* Co2MnSn (111) on top of hexagonal CdSe (10-10): r2SCAN+rVV10 (remark: this method failed a lab check: work of separation) work of separation 2.14 J/m²
* BiTaO4 (010) on top of SnO2 (101): r2SCAN+rVV10 work of separation 1.04 J/m², shortest distance across 2.18 Å, interface dipole -2.70 eV
* YCu5 (0001) on top of cubic GeTe (111): r2SCAN+rVV10 (remark: this method failed a lab check: work of separation) work of separation 1.86 J/m²
* Ca3PN (110) on top of CaF2 (110): r2SCAN+rVV10 work of separation 0.99 J/m², shortest distance across 2.27 Å, interface dipole 0.33 eV
* ZrB2 (10-11) on top of Au (100): r2SCAN+rVV10 work of separation 3.03 J/m², shortest distance across 2.15 Å, contact potential -0.97 eV
* CrSBr (001) on top of CdP2 (010): r2SCAN+rVV10 work of separation 0.32 J/m², shortest distance across 2.73 Å, interface dipole 1.38 eV
* Au (001) on Ti5Si3 (10−10): r2SCAN+rVV10 (remark: this method failed its lab check) work of separation 3.24 J/m², work of adhesion (at most twice the metal's surface energy) 2.79 J/m², contact angle 0 degrees
* P-3m1 ZrTe2(0001) on F-43m LiZnP(110): r2SCAN+rVV10 (remark: this method failed a lab check: work of separation) work of separation 0.33 J/m²
* Cmcm ScGe2(010) on Im-3m W(110): r2SCAN+rVV10 work of separation 4.63 J/m², shortest distance across 2.64 Å, contact potential 0.08 eV
* LaMg2 (111) on top of B6O (0001): r2SCAN+rVV10 (remark: this method failed a lab check: work of separation) work of separation 3.26 J/m²
* Pmc21 AlGaN2(110) [wurtzite (10-10)] on Fdd2 Ba3P4(010): r2SCAN+rVV10 work of separation 1.13 J/m², shortest distance across 2.53 Å, interface dipole 2.05 eV
* CuPd (110) on Ta3N5 (011): r2SCAN+rVV10 (remark: this method failed its lab check) work of separation 1.76 J/m², work of adhesion (at most twice the metal's surface energy) 1.76 J/m², contact angle 96 degrees
* TiRu (100) on top of RbN3 (001): r2SCAN+rVV10 (remark: this method failed a lab check: work of separation) work of separation 2.14 J/m²
* ScAl3 (100) on top of HfN (100): r2SCAN+rVV10 work of separation 1.95 J/m², shortest distance across 2.52 Å, contact potential 2.24 eV
* BaMgF4 (010) on top of Sr2Ta2O7 (010): r2SCAN+rVV10 work of separation 1.13 J/m², shortest distance across 2.45 Å, interface dipole 0.02 eV
* CaO2 (001) on top of ZrSe2 (0001): r2SCAN+rVV10 work of separation 0.35 J/m², shortest distance across 3.13 Å, interface dipole -0.08 eV
* Ru(0001) on TaN(10−11) (ε-TaN structure): r2SCAN+rVV10 work of separation 3.86 J/m², work of adhesion (at most twice the metal's surface energy) 3.86 J/m², contact angle 79 degrees, spacing 1.73 Å
* CoGe (001) on top of SnSe2 (0001): r2SCAN+rVV10 (remark: this method failed a lab check: work of separation) work of separation 1.77 J/m²
* NiSi (011) on top of CdTe (100): r2SCAN+rVV10 (remark: this method failed a lab check: work of separation) work of separation 1.16 J/m²
* Y2SiO5 (20-1) on top of Li2ZrF6 (10-11): r2SCAN+rVV10 work of separation 1.39 J/m², shortest distance across 1.93 Å, interface dipole -1.62 eV
* tetragonal YSi2 (001) on top of TiAlN2 (001) [rock salt (100)]: r2SCAN+rVV10 work of separation 1.92 J/m², shortest distance across 1.98 Å, contact potential 2.88 eV
* Hf2N2S (0001) on top of MgO (100): r2SCAN+rVV10 work of separation 0.96 J/m², shortest distance across 2.10 Å, interface dipole 1.51 eV
* P-3m1 Ge2Sb2Te5(0001) on Cmcm NaAlF4(010): r2SCAN+rVV10 work of separation 0.22 J/m², shortest distance across 3.29 Å, interface dipole 0.26 eV
* Pb2ZrTiO6 (110) [perovskite (100)] on top of cubic CdS (100): r2SCAN+rVV10 work of separation 1.05 J/m², shortest distance across 2.18 Å, interface dipole -0.28 eV
* Nb3Ge (100) on top of Ta2GaC (0001): r2SCAN+rVV10 work of separation 4.81 J/m², shortest distance across 2.74 Å, contact potential -0.98 eV
* Fm-3m PbF2(111) on P63/mmc MoS2(0001): r2SCAN+rVV10 work of separation 0.30 J/m², shortest distance across 3.04 Å, interface dipole 0.19 eV
* Pd2Si (0001) on top of hexagonal BN (0001): r2SCAN+rVV10 (remark: this method failed a lab check: work of separation) work of separation 0.52 J/m²
* PtSb (10-11) on top of SiC2N4 (100): r2SCAN+rVV10 (remark: this method failed a lab check: work of separation) work of separation 0.83 J/m²
* R-3 MgTiO3(01-12) on Pm-3m Rb3AuO(110): r2SCAN+rVV10 work of separation 1.04 J/m², shortest distance across 1.74 Å, interface dipole 2.58 eV
* I41/amd TiO2(112) on I-42m Ag2ZnSnS4(001): r2SCAN+rVV10 work of separation 0.42 J/m², shortest distance across 2.35 Å, interface dipole 0.32 eV
* MgO2H2 (0001) on top of KPrS2 (0001): r2SCAN+rVV10 work of separation 0.37 J/m², shortest distance across 2.41 Å, interface dipole -0.16 eV
* Mo (110) on top of ThN (110): r2SCAN+rVV10 work of separation 3.06 J/m², shortest distance across 2.02 Å, contact potential 1.66 eV